Computed values

We ran r2SCAN on Ti6Sn2Si [P-62m] and found that its cell volume per atom is 17.9 Å³ per atom.

We ran r2SCAN on NbBe12 [I4/mmm] and found that its average Bader charge of Nb is 0.64 e and its average Bader charge of Be is 0.94 e.

We ran r2SCAN on HfZn2 [P-62m] and found that its Hf 5d PDOS per atom integrated over occupied states is 3.6, its hafnium 5d band centre (filled states only, Fermi level at zero) is -2.10 eV, its Zn 3d PDOS per atom integrated over occupied states is 9.9 and its zinc 3d band centre (filled states only, Fermi level at zero) is -7.59 eV.

When C14H11FN2O3 [Cc] is calculated with r2SCAN+rVV10, the cell volume per atom is 9.2 Å³ per atom.

We ran r2SCAN on wadeite-type Rb2SnSi3O9 and found that its ratio of bulk modulus to shear modulus is 1.61, its vl is 6.04 km/s, its shear sound velocity is 3.52 km/s, its vm is 3.91 km/s, its characteristic Debye temperature Θ is 480 K and its minimum lattice thermal conductivity κ_min is 1.2 W/m-K.

When Zr2Ta3W [R-3m] is calculated with r2SCAN, the absorption cross section per unit volume of a small sphere in water from 400 to 700 nm is 10 μm²/μm³ and the absorption cross section per unit volume of a small sphere in water from 700 to 1350 nm is 4.8 μm²/μm³.

We ran r2SCAN on ScNbNi6 [Pmm2] and found that its modulus of rigidity is 75.5 GPa, its Young's modulus E is 200 GPa, its ν is 0.32, its density is 8.29 g cm⁻³, its inverse volume compressibility is 189 GPa and its Ranganathan–Ostoja-Starzewski anisotropy index is 0.10.

When Fe9Co7 [Pm-3m] is calculated with r2SCAN, the DOS(EF) is 0.21 per eV per atom.

We ran r2SCAN shifted to the HSE06 gap on Y4Ga2O9 [Pbcn] and found that its long-wavelength index of refraction is 1.87, its ε∞ is 3.49, its refractive index n (λ = 589 nm) is 1.90, its birefringence Δn at long wavelengths is 0.037, its Δn at 589 nm is 0.039 and its reciprocal dispersive power is 45.

When C12H18Br4 [Cc] is calculated with r2SCAN+rVV10, the c-axis hole effective mass is 4.3 mₑ.

When Y6AsP2Te3 [C2/m] is calculated with r2SCAN+rVV10, the free-carrier plasma frequency is 3.84 eV, the Fermi-surface rms average of vF is 6.20 ×10⁵ m/s, the product of resistivity and mean free path is 21.4 ×10⁻¹⁶ Ω m², the minimum unscreened plasma frequency is 2.64 eV, the largest principal plasma frequency is 4.32 eV and the product of resistivity and electron mean free path along the most favourable axis is 16.8 ×10⁻¹⁶ Ω m².

When RbNa4I5 [C2/m] is calculated with r2SCAN+rVV10, the formation energy is -1.50 eV/atom.

We ran r2SCAN on La3NdO4Se3 [Amm2] and found that its effective electron mass in the a direction is 0.11 mₑ, its b-axis electron effective mass is 2.3 mₑ and its electron effective mass along c is 3.5 mₑ.

When YPt7Bi2P2 [I4/mmm] is calculated with r2SCAN, the Bi 6p PDOS per atom integrated over occupied states is 3.0, the bismuth 6p band centre (filled states only, Fermi level at zero) is -3.35 eV, the P 3p PDOS per atom integrated over occupied states is 3.4 and the phosphorus 3p band centre (filled states only, Fermi level at zero) is -5.15 eV.

We ran r2SCAN+rVV10 on AcI2Cl [Cmcm] and found that its Vzz at the Cl nucleus is -4.87 ×10²¹ V/m², its chlorine electric field gradient (EFG) asymmetry parameter is 0.30, its size of the Cl NMR quadrupolar coupling CQ is 9.62 MHz and its highest nuclear quadrupole resonance frequency of chlorine is 4.88 MHz.

We ran HSE06 on Mg2MnPuO6 [R3] and found that its calculated bandgap is 2.53 eV.